DFT results

Within hybrid DFT (HSE06), Ca2Mg2SiGe (space group Pmc21) is found to have a theoretical band gap of 0.26 eV.